DFT results

PbSnHgSe3 (Imm2) by r2SCAN-L (remark: doubtful: it includes the strain energy of another functional's geometry) → enthalpy of formation -0.4 eV atom⁻¹
Hf2CoIn (P4/mmm) by r²SCAN → enthalpy of formation -0.3 eV atom⁻¹
CCl4 (Fdd2) by r2SCAN+D3(BJ) → enthalpy of formation -0.3 eV atom⁻¹
Pt2NiSn (P4/mmm) by GGA-PBEsol → enthalpy of formation -0.4 eV atom⁻¹
Ag5Au3 (P2/m) by AM05 (remark: doubtful: it includes the strain energy of another functional's geometry) → enthalpy of formation 0.0 eV atom⁻¹
Zr3Se (Cmcm) by HSE → enthalpy of formation -0.8 eV atom⁻¹
Cu2HgSnS2Se2 (P1) by PET-OMat-S (machine-learned potential) → enthalpy of formation -0.3 eV atom⁻¹
MnPd5 (Cmmm) by mBEEF (remark: doubtful: it includes the strain energy of another functional's geometry) → enthalpy of formation -0.3 eV atom⁻¹
BaAl2SnO6 (P4/mmm) by r²SCAN → enthalpy of formation -2.5 eV atom⁻¹
Mg2CdHg4Te7 (R3m) by mBEEF (remark: doubtful: it includes the strain energy of another functional's geometry) → enthalpy of formation -0.5 eV atom⁻¹
Hf7NbC2N2 (Pmm2) by r²SCAN → enthalpy of formation -1.1 eV atom⁻¹
C9Cl5N (P-1) by rVV10 → enthalpy of formation 0.1 eV atom⁻¹
Zr3Ru2Pt (P4/mmm) by MACE-MPA-0 (machine-learned potential) → enthalpy of formation -0.7 eV atom⁻¹
Ge2W (I4/mmm) by PET-MAD-S 1.6 (machine-learned potential) → enthalpy of formation 0.1 eV atom⁻¹
BiIn2ScTe6 (Cm) by rev-vdW-DF2 → enthalpy of formation -0.4 eV atom⁻¹
NaAc2OsSe6 (Fm-3m) by BEEF-vdW → enthalpy of formation -0.9 eV atom⁻¹
RuCo3Ni3 (R3m) by r²SCAN → enthalpy of formation 0.1 eV atom⁻¹
ZnWN2 (P6_3/mmc) by r2SCAN+SOC → enthalpy of formation -0.4 eV atom⁻¹
RuCoPbO6 (P-31c) by r²SCAN → enthalpy of formation -1.1 eV atom⁻¹
Ru3Ni3GeSi5 (P4mm) by GGA-PBEsol → enthalpy of formation -0.5 eV atom⁻¹
W4Ru3Ir (Fmm2) by r²SCAN → enthalpy of formation 0.0 eV atom⁻¹
Sc2PbSb (Cmcm) by OFR2 → enthalpy of formation -0.7 eV atom⁻¹
ScHf3C2Te2 (P3m1) by MACE-MPA-0 (machine-learned potential) → enthalpy of formation -0.9 eV atom⁻¹
HfTi2Fe3Co3Ga3 (Imm2) by r²SCAN → enthalpy of formation -0.3 eV atom⁻¹